Calculated properties

* bare cubic-phase TaN(100) with a distortion, reaction aniline → NHPh* + H* (by N-H scission, on the surface's metal atoms), in-plane cell area 1.54 nm²: RPBE//r2SCAN+rVV10 (remark: r2SCAN+rVV10 missed its lab check on barriers; a structure isn't fully relaxed; its electronic state is in doubt; the ideal slab's distortion is peculiar to this cell) ΔE‡ (from the adsorbed state) 1.04 eV, apparent barrier (transition state vs. separated reactants) 0.78 eV
* wurtzite CoO(0001) with 5.7 bridging OH per nm² (a model of cobalt's native oxide), reaction Si(nPr)(OMe)3 → Si(nPr)(OMe)2* + OMe* (Si(nPr)(OMe)3 = trimethoxy(propyl)silane), 1.40 nm² cell: optB88-vdW//r2SCAN+rVV10 (remark: r2SCAN+rVV10 missed its lab check on barriers; a higher saddle may lie on the way; a lower path may exist; includes a rearrangement of the surface; this method nearly closes the oxide's gap) ΔE‡ (from the adsorbed state) 0.69 eV
* amorphous WO3 with 4.1 OH per nm² (a model of tungsten's native oxide), reaction C2H5O* + H2 → EtOH + H* at a full inhibitor layer of ethanol (bound by EtOH + OH* → C2H5O* + H2O; 3.4 per nm²), 1.46 nm² cell: HSE06-D3(BJ)//r2SCAN+rVV10 (remark: r2SCAN+rVV10 missed its lab check on layers' densities and losses; one patch of a glass that a learned potential made) ΔE‡ (from the adsorbed state) 2.00 eV, apparent barrier (transition state vs. separated reactants) 1.88 eV, ΔE$_r$ for forming the adsorbed products from the non-interacting reactants 0.87 eV, reaction energy between isolated reactants and isolated products 0.90 eV, energy required to desorb the gaseous product 0.03 eV
* clean (100) surface of TiN, reaction C2H2N3* + H2 → triazole + H* at a full inhibitor layer of 1,2,4-triazole (bound by triazole → C2H2N3* + ½ H2; 5.6 per nm²), in-plane cell area 1.78 nm²: RPBE//r2SCAN+rVV10 (remark: r2SCAN+rVV10 missed its lab check on layers' densities and losses; a higher saddle may lie on the way; the top comes before the co-reactant splits) ΔE‡ (from the adsorbed state) 1.40 eV, apparent barrier (transition state vs. separated reactants) 1.43 eV
* amorphous SiO$_2$ surface with an OH density of 4.1 nm⁻², reaction O-H* + Ir(MeCp)(chd) → O-Ir(MeCp)(chd·H)* (Ir(MeCp)(chd) = (1,3-cyclohexadiene)(methylcyclopentadienyl)iridium), in-plane cell area 1.45 nm²: rev-vdW-DF2//r2SCAN+rVV10 (remark: r2SCAN+rVV10 missed its lab check on barriers; one patch of a glass that a learned potential made; the saddle may be that of another motion; the slab has a lower form) ΔE‡ (from the adsorbed state) 0.86 eV, apparent barrier (transition state vs. separated reactants) -0.15 eV
* amorphous MoO3 with 4.1 OH per nm² (a model of molybdenum's native oxide), carrying the product of O-H* + Ru(EtCp)(dmpd) → O-Ru(EtCp)* + Hdmpd, reaction Ru(EtCp)* + H2 → RuH* + EtCpH, in-plane cell area 1.46 nm²: optB88-vdW//r2SCAN+rVV10 (remark: not checked against measurements; from a constrained structure, not a true saddle; one patch of a glass that a learned potential made; the precursor's own reaction is doubtful) ΔE‡ (from the adsorbed state) 1.07 eV, apparent barrier (transition state vs. separated reactants) 0.93 eV
* a-Si$_3$N$_4$ slab terminated by NH$_2$ (4.3 nm⁻²) and NH (4.3 nm⁻²), reaction Mo(C6H6)2 → Mo(C6H6)* + C6H6 at a full inhibitor layer of acetylacetone (enol) (bound by Hacac + NH2* → C5H7O2* + NH3; 3.4 per nm²), less one molecule per cell,, in-plane cell area 1.16 nm²: r2SCAN+rVV10 (remark: not checked against measurements; an unconfirmed saddle; its edge-sharing tetrahedra may be unusually reactive; one patch of a glass that a learned potential made; the slab has a lower form) ΔE‡ (from the adsorbed state) 2.45 eV
* bare Cu(100) slab, reaction HfCp(NMe2)3 → Hf(NMe2)3* + C5H5* (HfCp(NMe2)3 = (cyclopentadienyl)tris(dimethylamido)hafnium), in-plane cell area 1.01 nm²: RPBE//r2SCAN+rVV10 (remark: r2SCAN+rVV10 missed its lab check on barriers; a higher saddle may lie on the way; crowded by its periodic images; the adsorbed molecule has a nearly broken bond) ΔE‡ (from the adsorbed state) 0.74 eV
* hydrogen-terminated silicon (110) surface with one H atom on each topmost Si, reaction Si-H* + Ru(dmbd)(CO)3 → Si-Ru(CO)3(dmbd·H)* (Ru(dmbd)(CO)3 = tricarbonyl(2,3-dimethylbutadiene)ruthenium), in-plane cell area 1.25 nm²: optB88-vdW//r2SCAN+rVV10 (remark: r2SCAN+rVV10 missed its lab check on barriers) ΔE‡ (from the adsorbed state) 1.54 eV, apparent barrier (transition state vs. separated reactants) 0.91 eV
* hydroxylated monoclinic ZrO2(-111), with 4.5 bridging OH per nm², carrying the product of O-H* + MoO2(acac)2 → O-MoO2(acac)* + Hacac, reaction MoO2(acac)* + H2 → MoHO2* + Hacac, in-plane cell area 1.33 nm²: rev-vdW-DF2//r2SCAN+rVV10 (remark: not checked against measurements) ΔE‡ (from the adsorbed state) 1.45 eV, apparent barrier (transition state vs. separated reactants) 1.31 eV, ΔE$_r$ for forming the adsorbed products from the non-interacting reactants 0.77 eV, reaction energy between isolated reactants and isolated products 1.46 eV, energy required to desorb the gaseous product 0.69 eV
* amorphous HfO2 with 6.7 OH per nm², reaction O-H* + CoCp(CO)2 → O-Co(CO)2* + CpH (CoCp(CO)2 = dicarbonyl(cyclopentadienyl)cobalt), 1.19 nm² cell: ωB97M-V//r2SCAN+rVV10 (remark: r2SCAN+rVV10 missed its lab check on barriers; one patch of a glass that a learned potential made; other bonds change too; the saddle may be that of another motion) ΔE‡ (from the adsorbed state) 2.12 eV, apparent barrier (transition state vs. separated reactants) 1.12 eV
* amorphous Al$_2$O$_3$ surface with an OH density of 7.2 nm⁻², reaction O-H* + Si3H8 → O-SiH(SiH3)2* + H2, in-plane cell area 1.11 nm²: rev-vdW-DF2//r2SCAN+rVV10 (remark: r2SCAN+rVV10 missed its lab check on barriers; a higher saddle may lie on the way; an unconfirmed saddle; includes a surface proton's move; one patch of a glass that a learned potential made; other bonds change too; the slab has a lower form) ΔE‡ (from the adsorbed state) 1.16 eV
* Si$_{0.5}$Ge$_{0.5}$(100) with Si-OH and Ge-H on every dimer, zigzagging between the two sides of the row, reaction O-H* + MoO2Cl2 → O-MoOCl2(OH)*, in-plane cell area 1.22 nm²: r2SCAN+rVV10 (remark: this method missed its lab check on barriers; a lower, reacted state exists; one random arrangement of the alloy) ΔE‡ (from the adsorbed state) 0.97 eV
* Cu$_2$O(100) slab with 5.6 bridge-bonded OH per nm² (native Cu oxide model), reaction Si(nPr)(OMe)3 → Si(nPr)(OMe)2* + OMe* (with one of the surface's OH pulled off it and onto the Si in the product's settled form, so that the unit has no bond to the surface; Si(nPr)(OMe)3 = trimethoxy(propyl)silane), in-plane cell area 1.43 nm²: optB88-vdW//r2SCAN+rVV10 (remark: r2SCAN+rVV10 missed its lab check on barriers; a lower path may exist) ΔE‡ (from the adsorbed state) 1.21 eV, apparent barrier (transition state vs. separated reactants) 0.03 eV
* disordered RuO$_2$ layer on Ru(0001), with 3.8 OH per nm² (a model of ruthenium's native oxide), reaction Ru(chd)(CO)3 → Ru(chd)(CO)2* + CO* (Ru(chd)(CO)3 = tricarbonyl(1,3-cyclohexadiene)ruthenium), in-plane cell area 1.57 nm²: RPBE//r2SCAN+rVV10 (remark: r2SCAN+rVV10 missed its lab check on barriers; a lower, reacted state exists; its electronic state is in doubt; one patch of a glass that a learned potential made) ΔE‡ (from the adsorbed state) 1.47 eV
* amorphous Si$_2$N$_2$O substrate exposing 1.7 NH$_2$, 3.4 OH and 3.4 NH sites per square nanometer, reaction N-H* + RuCp2 → N-Ru(C5H5)* + CpH (RuCp2 = bis(cyclopentadienyl)ruthenium), in-plane cell area 1.18 nm²: r2SCAN+rVV10 (remark: this method missed its lab check on barriers; its edge-sharing tetrahedra may be unusually reactive; one patch of a glass that a learned potential made; the slab has a lower form) ΔE‡ (from the adsorbed state) 2.40 eV, apparent barrier (transition state vs. separated reactants) 1.59 eV
* bare Co(0001) slab, reaction Ru(chd)(CO)3 → C9H7O3Ru* + H* (by C-H scission; Ru(chd)(CO)3 = tricarbonyl(1,3-cyclohexadiene)ruthenium), in-plane cell area 0.84 nm²: r2SCAN+rVV10 (remark: this method missed its lab check on barriers; a higher saddle may lie on the way; a lower path may exist) ΔE‡ (from the adsorbed state) 0.54 eV, apparent barrier (transition state vs. separated reactants) -2.29 eV
* bare W(110) slab, reaction C4H9S* → C4H9* + S* at a full inhibitor layer of butanethiol (bound by BuSH → C4H9S* + ½ H2; 6.1 per nm²), in-plane cell area 1.48 nm²: optB88-vdW//r2SCAN+rVV10 (remark: r2SCAN+rVV10 missed its lab check on layers' densities and losses) activation energy (E$_{act}$) 0.48 eV
* clean (110) surface of NiAl, reaction [C4H9S]* + Ru(EtCp)2 → EtCp* + [C4H9S]Ru(EtCp) (Ru(EtCp)2 = bis(ethylcyclopentadienyl)ruthenium) at a full inhibitor layer of butanethiol (bound by BuSH → C4H9S* + ½ H2; 6.5 per nm²), in-plane cell area 0.92 nm²: rev-vdW-DF2//r2SCAN+rVV10 (remark: not checked against measurements; a surface atom is drawn up, over an unknown barrier; an inhibitor lifts off the surface, over an unknown barrier; crowded by its periodic images; from a constrained structure, not a true saddle) ΔE‡ (from the adsorbed state) 4.70 eV
* bare Ru(0001) slab, reaction C3H7O* + H2O → iPrOH + OH* at a full inhibitor layer of isopropanol (bound by iPrOH → C3H7O* + ½ H2; 3.8 per nm²), in-plane cell area 1.57 nm²: optB88-vdW//r2SCAN+rVV10 (remark: r2SCAN+rVV10 missed its lab check on layers' densities and losses; a lower path may exist; a structure isn't fully relaxed; includes a rearrangement of the surface) ΔE‡ (from the adsorbed state) 0.64 eV
* amorphous InGaZnO$_4$ surface with an OH density of 6.9 nm⁻², reaction O-H* + Hf(OtBu)4 → O-Hf(OtBu)3* + tBuOH (Hf(OtBu)4 = tetrakis(tert-butoxo)hafnium), in-plane cell area 2.33 nm²: r2SCAN+rVV10 (remark: this method missed its lab check on barriers; includes a rearrangement of the surface; one patch of a glass that a learned potential made; the adsorbed molecule has a nearly broken bond; the slab has a lower form) ΔE‡ (from the adsorbed state) 0.29 eV
* clean (010) surface of orthorhombic NiSi (Pnma, b < a and b < c), reaction Hf(NMe2)4 → C8H23HfN4* + H* (by C-H scission; Hf(NMe2)4 = tetrakis(dimethylamido)hafnium), in-plane cell area 1.13 nm²: r2SCAN+rVV10 (remark: this method missed its lab check on barriers; crowded by its periodic images; the slab has a lower form) ΔE‡ (from the adsorbed state) 1.23 eV, apparent barrier (transition state vs. separated reactants) -2.43 eV
* bare C54-TiSi2(001), reaction [C2H6N]* + Ru(tmm)(CO)3 → [C2H6N]Ru(tmm)(CO)2* + CO (Ru(tmm)(CO)3 = tricarbonyl(trimethylenemethane)ruthenium) at a full inhibitor layer of bis(dimethylamino)dimethylsilane (bound by SiMe2(NMe2)2 → SiC4H12N* + C2H6N*; 1.3 per nm²), 1.57 nm² cell: r2SCAN+rVV10 (remark: not checked against measurements; a higher saddle may lie on the way; from a constrained structure, not a true saddle; the constraint may raise the top; the slab has a lower form; the true top may be higher) ΔE‡ (from the adsorbed state) 4.10 eV
* bare Ta(110) slab, reaction Hf(NMe2)4 → HfC6H18N3* + C2H5N* + H* (in which further bonds part too; Hf(NMe2)4 = tetrakis(dimethylamido)hafnium), in-plane cell area 1.23 nm²: r2SCAN+rVV10 (remark: this method missed its lab check on barriers) ΔE‡ (from the adsorbed state) 0.47 eV, apparent barrier (transition state vs. separated reactants) -3.04 eV
* La$_2$O$_3$(0001) (hexagonal, hydroxylated, 10.0 OH/nm²), reaction Ru(EtCp)2 → Ru(EtCp)* + EtCp* (Ru(EtCp)2 = bis(ethylcyclopentadienyl)ruthenium), in-plane cell area 1.20 nm²: optB88-vdW//r2SCAN+rVV10 (remark: r2SCAN+rVV10 missed its lab check on barriers; crowded by its periodic images; the saddle covers only part of the step; the slab has a lower form; the surface has many forms, and lower ones may exist) ΔE‡ (from the adsorbed state) 2.73 eV, apparent barrier (transition state vs. separated reactants) 1.63 eV